DFT results

K$_2$SnH$_6$ [P-3m1] was studied in PBEsol, where its directional harmonic mean hole mass ⟨1/m$_h$*⟩⁻¹ equals 0.677 m_0, its Hill shear modulus equals 13.66 GPa, its modulus of elasticity (Hill average) equals 33.37 GPa, its c$_{11}$ equals 44.41 GPa and its c$_{12}$ equals 11.87 GPa.
Within LDA, Lu$_3$Zr [Pm-3m] is found to have a lowest optical phonon frequency at Γ (imaginary shown as negative) of 94.91 cm-1.
Within PBEsol, Hg$_6$S$_3$Se$_2$Te [P-4m2] is found to have a volume of 28 A^3/atom.
Ga2Al3 [R-3m] was studied in HSE06 (remark: doubtful: it includes the strain energy of another functional's geometry), where its formation energy equals 0.0 eV atom⁻¹.
Sn$_3$Pb$_2$Si$_3$ [P3m1] (+0.5% equibiaxial strain in (10-10)) was studied in PBEsol+D3(BJ), where its volume equals 30 A^3/atom.
Within LDA, Pt$_6$InGe [P4/mmm] is found to have a N(E) within ~0.2 eV of E$_F$ of 0.538 states/eV per atom.
Ca$_2$HfZrSbP$_3$ [Pm] was studied in PBEsol, where its lowest optical phonon frequency at Γ (imaginary shown as negative) equals 82.97 cm-1.
LaVO$_4$ [Pban] was studied in r²SCAN, where its mass per unit volume equals 5.258 g/cm3, its mean nearest-neighbor separation equals 1.862 Å, its lattice parameter a equals 5.781 Å, its cell length b equals 5.782 Å, its lattice constant c equals 4.797 Å and its average of the 6 shortest interatomic distances from the V site equals 2.143 Å.